| compound | symmetry | method | remark | result |
|---|---|---|---|---|
| Ca4Pd | I4/mmm | DFT-r2SCAN | the magnetic order is undecided | largest atom-resolved magnetic moment 0.07 μ_B; J_s 0.04 T; abs((N_↑ − N_↓)/(N_↑ + N_↓)) at E_F 24 % |
| Cu₆Cr₃RhMo₄O₂₄ | C2/c | DFT-r2SCAN | - | largest atom-resolved magnetic moment 2.21 μ_B; J_s 0.09 T; lowest energy among non-FM spin configurations, referenced to FM -16 meV per magnetic atom |
| Gd₃PtP₃ (gadolinium platinum phosphide) | P6₃/mmc | DFT-r2SCAN | the magnetic order is undecided | largest atom-resolved magnetic moment 7.03 μ_B; J_s 1.61 T; abs((N_↑ − N_↓)/(N_↑ + N_↓)) at E_F 31 %; lowest energy among non-FM spin configurations, referenced to FM 0.0 meV per magnetic atom |
| MoBO3 | R-3c | PBE0 | - | largest atom-resolved magnetic moment 1.77 μ_B; J_s 0.00 T; lowest energy among non-FM spin configurations, referenced to FM -26 meV per magnetic atom |
| intermetallic Ni₃BeZn₂ | P3̄m1 | DFT-r2SCAN | the magnetic order is undecided | largest atom-resolved magnetic moment 0.18 μ_B; J_s 0.09 T; abs((N_↑ − N_↓)/(N_↑ + N_↓)) at E_F 18 %; lowest energy among non-FM spin configurations, referenced to FM 4 meV per magnetic atom |
| Cu₂NiSnO₄ (copper nickel tin oxide) | P2/m | r2SCAN+U | - | largest atom-resolved magnetic moment 1.69 μ_B; J_s 0.00 T; lowest energy among non-FM spin configurations, referenced to FM -4 meV per magnetic atom |
| silicon hexaboride | R3̄m | DFT-r2SCAN | - | largest atom-resolved magnetic moment 0.09 μ_B; J_s 0.10 T; abs((N_↑ − N_↓)/(N_↑ + N_↓)) at E_F 19 % |
| FeGaRh₂O₆ (iron gallium rhodium oxide) | R3 | r2SCAN+U | - | largest atom-resolved magnetic moment 3.92 μ_B; lowest energy among non-FM spin configurations, referenced to FM -2.5 meV per magnetic atom |
| Ta₅S₈ (tantalum sulfide) | P6₃/mmc | DFT-r2SCAN | - | largest atom-resolved magnetic moment 0.69 μ_B; J_s 0.06 T; abs((N_↑ − N_↓)/(N_↑ + N_↓)) at E_F 74 %; lowest energy among non-FM spin configurations, referenced to FM 14 meV per magnetic atom |
| trirutile Ta₂VO₆ | - | r2SCAN+U+rVV10 | - | largest atom-resolved magnetic moment 2.13 μ_B; J_s 0.00 T; lowest energy among non-FM spin configurations, referenced to FM -10 meV per magnetic atom |
| TaMoO₄ (tantalum molybdenum oxide) | I4₁md | r2SCAN+U | - | largest atom-resolved magnetic moment 1.70 μ_B; J_s 0.00 T; lowest energy among non-FM spin configurations, referenced to FM -11 meV per magnetic atom |
| chromium(III) sulphate | R3̄ | r2SCAN+U | - | largest atom-resolved magnetic moment 2.43 μ_B; J_s 0.00 T; lowest energy among non-FM spin configurations, referenced to FM -2 meV per magnetic atom |